First-principles data

| Crystal | Symmetry | Case | Method | Remark | Result | measured |
|---|---|---|---|---|---|---|
| TiRuIr2O8 | Imm2, #44 | - | MS-PBEl | - | enthalpy of formation -1.25 eV atom⁻¹ | - |
| YPd2Sn | P63/mmc, #194 | (10-10)-oriented surface, 7.8 Å film | r2SCAN meta-GGA | - | work function 3.62 eV | - |
| K2PdS2 | Cmc21, #36 | (010)-oriented surface, 22.9 Å film | AM05 | doubtful: it includes the strain energy of another functional's geometry | surface energy γ 0.54 J/m2 | - |
| VRh2Pt | Ama2 | (100) surface, 6.5 Å film | HSE06 hybrid DFT | - | work function 5.19 eV | - |
| cuprite Cu2O | - | Sb_Cu center, 1 in 16 | HSE06 hybrid DFT | - | theoretical largest gap near EF 0.310 eV; theoretical E_LUMO − E_HOMO 0.310 eV; maximum site-projected spin moment 0.281 Bohr magnetons | undoped Cu2O (Pn-3m): band gap = 2.1 eV (298 K) |
| Cd3SnS2Te2 | Pmm2 | - | r2SCAN meta-GGA | - | cell volume per atom 25.1 A^3/atom | - |
| K2SCl6 | C2/m, #12 | - | r2SCAN meta-GGA | doubtful | electron effective mass m* 0.50 m_0 | - |
| Y5Pd4Ga | P4/mmm, #123 | neutral B_i center, 40-atom cell | SG4 | - | density of electronic states g(E) within roughly 0.4 eV on either side of the Fermi level 0.613 states/eV per atom | - |